{"formula": "Sb4As2TeSe3", "sg": "Cm", "xc": "MACE-MPA-0 (machine-learned potential)", "remark": "doubtful: it includes the strain energy of another functional's geometry", "mixing enthalpy with respect to C2/m Sb2AsTe2 and C2/m Sb2AsSe2 [meV per atom]": 5.339}
{"formula": "monoclinic CsTaP2O8", "sg": "C2/m", "case": "Si_P defect, 1/6 substitution", "xc": "PBEsol", "total magnetization of the cell [μB]": 1, "maximum spin magnetic moment on a single atom [μB]": 0.422}